First-principles data

Compound  Symmetry  Functional  Remark  Static permittivity
MgZn₄O₅  Imm2, no. 44  DFT (PBEsol)  doubtful  8.9
YSc₃O₆  R3, no. 146  DFT (PBEsol)  -  19.0
NaLiZrMoO6  R3  DFT (PBE)  -  44.6
Rb₂TeSe₄  C2/m, no. 12  DFT (PBEsol)  doubtful  16.3
Al4As3Sb  Pmm2  DFT (PBE)  doubtful  12.4
Li₈SO₃  Pm3̄m, no. 221  DFT (PBE)  -  10.3
Si₂GeN₄  Imma, no. 74  DFT (PBE)  -  14.6
NaLi₃F₄  Pm3̄m, no. 221  DFT (PBE)  doubtful  45.8